First-principles data

## CuSe(0001) (P63mc), slab: large
r2SCAN results
COOH adsorption energy using the regularized-restored SCAN (r²SCAN) functional: -0.89 eV
HCOO adsorption energy using the regularized-restored SCAN (r²SCAN) functional: 0.04 eV
E_ads(COOH) − E_ads(HCOO) (r2SCAN): -0.92 eV